First-principles data

Ti4AlC2 (space group #63)
functional: r2SCAN, Reuss's bound at 300 K
bulk modulus (Reuss bound) at 300 K calculated with r²SCAN: 162.5 GPa

Na5Ca2 (space group R-3m)
functional: r2SCAN
minimum plasma frequency over all directions: 4.16 eV
ωp (maximum over directions): 4.77 eV
unscreened plasma frequency along a: 4.16 eV
ωp (E ∥ b): 4.16 eV
ħω_p,c: 4.77 eV
RMS Fermi velocity vF,rms: 7.14 10⁵ m/s

Cu3Ga3Te4Se2(610) (space group #5)
functional: r2SCAN+rVV10
surface energy γ: 0.54 J/m²

Cu2Ga2TeSe3 (space group #5)
functional: r2SCAN+rVV10
density: 5.74 g/cc
decomposition energy (negative if stable): 14 meV atom⁻¹
E_coh per atom: 3.60 eV/atom

Nd2Zn2Ga3 (space group Cmcm)
functional: r2SCAN
E_f: -0.64 eV/atom

In2PbTe (space group #122)
functional: HSE06+D3
magnetization M: 0.00 Bohr magnetons per atom

α-NaMnO2 (space group #12)
functional: r2SCAN
E_f: -2.07 eV/atom

AgCuZnSiTe4 (space group #82)
functional: HSE06
magnetization M: 0.00 Bohr magnetons per atom

NaBa3Ti5Ta3O21 (space group Cmc21)
functional: r2SCAN
density: 6.08 g/cc
decomposition energy (negative if stable): 26 meV atom⁻¹
E_coh per atom: 6.72 eV/atom

Ho2Ni2Al (space group #71)
functional: r2SCAN
average interband ε2 from 800 to 2500 nm: 37.9
average C_abs/V of a small sphere in water (λ = 700–1350 nm): 5.4 μm² per μm³
average C_abs/V of a small sphere in water (λ = 400–700 nm): 18.7 μm² per μm³

CsErZnSe3 (space group Cmcm)
functional: HSEsol, of the electrons alone, at long wavelengths
refractive index anisotropy (Δn): 0.286
real part of the refractive index: 2.232

full-Heusler Co2FeSn
functional: r2SCAN
calculated energy band gap: 0.00 eV

SrO3(001) (space group #41)
functional: r2SCAN
remark: may be polar
surface energy γ: 0.98 J/m²

Ag2HfTe3 (space group #12)
functional: DD-r2SCANH with spin-orbit coupling
calculated energy band gap: 1.06 eV

Sr4In3 (space group R-3)
functional: r2SCAN
magnetization M: 0.00 Bohr magnetons per atom

double perovskite La2MgTiO6, temperature: 300, mass of: La, mass: 300.0
functional: Boltzmann equation in r2SCAN, with La's mass set to 300
average lattice thermal conductivity at 300 K (BTE, r2SCAN) with the atomic mass of one element changed: 4.24 W/m-K
largest eigenvalue of κ_lat (r2SCAN, phonon BTE, T = 300 K, one element's mass altered): 4.83 W/m-K
κ_lat along the lowest-conductivity axis (T = 300 K, BTE, r²SCAN, mass of one atomic species changed): 3.73 W/m-K
κL,max/κL,min at 300 K (r²SCAN, BTE, mass of one element modified): 1.30
isotopically pure average lattice thermal conductivity at 300 K (r2SCAN, BTE, one element's mass changed): 4.26 W/m-K
average frequency-normalised phonon broadening at 300 K from Boltzmann transport in r2SCAN with a modified mass for one element: 2.54 %

BaGaGe (space group P63/mmc), (11-20) surface
functional: r2SCAN+rVV10
electron work function: 3.31 eV

SrAuGa (space group #44)
functional: r2SCAN
atomic volume: 23.9 A^3/atom

Gd5Te7 (space group #2)
functional: r2SCAN
E_f: -1.65 eV/atom

LiSbF6 (space group #148)
functional: optB86b-vdW
magnetization M: 0.00 Bohr magnetons per atom

FeCo10B3 (space group #225)
functional: r2SCAN
density: 8.13 g/cc
decomposition energy (negative if stable): 71 meV atom⁻¹
E_coh per atom: 5.12 eV/atom
N(EF): 0.95 per eV per atom

HfGeO4 (space group #141)
functional: r2SCAN
density: 7.52 g/cc
E_coh per atom: 6.41 eV/atom

C14 Laves phase YRe2
functional: the Boltzmann equation for a metal (r2SCAN, scaled by Ziman's formula, with PBEsol's spin-orbit correction)
phonon-limited resistivity at 77 K from the Ziman formula (r2SCAN, including any spin-orbit correction): 9.59 μΩ·cm

Ca2Si5N8 (space group #9)
functional: HSE06, on the structure from r2SCAN
ε∞ (HSE06): 3.92

Ag2MgSiS4(010) (space group #7)
functional: r2SCAN+rVV10
ionization potential (IP): 6.06 eV

Ga4Se3 (space group #58)
functional: r2SCAN+rVV10
B0: 37 GPa

MnNi4Al3 (space group R-3m)
functional: r2SCAN
proportion of the positive part of the thermal expansion coefficient α at 300 K cancelled by phonons with Grüneisen parameter γ < 0, from the r2SCAN functional: 0.00 %
fully quasi-harmonic mean linear thermal expansivity at T = 300 K computed with r2SCAN: 11.7 ppm/K
thermal expansion mismatch (r2SCAN mean αL at 300 K vs. 21 × 10⁻⁶/K): 9.9 ppm/K

Sc3Hf2Pb3 (space group #193)
functional: r2SCAN
atomic volume: 23.6 A^3/atom

Sr3Sc(BO3)3 (space group R-3), (11-20) surface
functional: r2SCAN
ionization potential (IP): 3.92 eV

Ca(N3)2 (space group #70)
functional: Boltzmann equation in r2SCAN
fractional contribution of intermode tunnelling to κph at T = 300 K from the phonon Boltzmann equation in r2SCAN: 23.00 %
κL,max/κL,min at 300 K (r2SCAN, BTE): 1.64
minimum over directions of the lattice thermal conductivity κl at 300 K from r2SCAN Boltzmann transport: 1.72 W/m-K
average relative linewidth ⟨Γ/ω⟩ at 300 K from the r2SCAN phonon Boltzmann equation: 4.70 %
average lattice thermal conductivity at 300 K from the Boltzmann transport equation with r2SCAN: 2.41 W/m-K
r²SCAN κl,avg at T = 300 K and grain size d = 50 nm: 2 W/m-K

ZrOSe(221) (space group #198)
functional: r2SCAN
surface energy γ: 0.78 J/m²

InAsO3 (space group #62), temperature: 300
functional: Boltzmann equation in PET-MAD, on a structure that the potential relaxed and DFT didn't
mean LTC at 300 K (phonon Boltzmann equation, machine-learned force field): 9.11 W/m-K
κL along the highest-κL direction (BTE, MLIP, 300 K): 9.82 W/m-K
lowest principal lattice thermal conductivity (LTC) at 300 K from a phonon BTE calculation with a machine learning potential (MLP): 7.91 W/m-K
lattice thermal conductivity anisotropy ratio κ_max/κ_min at 300 K (BTE, machine-learned potential): 1.24
isotropic average of κl at 300 K in the absence of isotopic disorder (MLFF-based Boltzmann transport calculation): 9.11 W/m-K
mode-averaged relative phonon linewidth ⟨Γ/ω⟩ (MLFF + BTE, 300 K): 1.73 %